First-principles data

LDA gives TaTi3Bi2P2 (P3m1) a minimum optical phonon frequency ω_min at the Γ point (imaginary modes negative) of 73.74 cm-1.